rMS-RPBEl predicts that NaLiTiTeO6 (space group R3) (remark: doubtful: it includes the strain energy of another functional's geometry) has an energy of mixing ΔE_mix (reference states: Na2TiTeO6 and Li2TiTeO6, both in space group R3) of -2.047 meV atom⁻¹.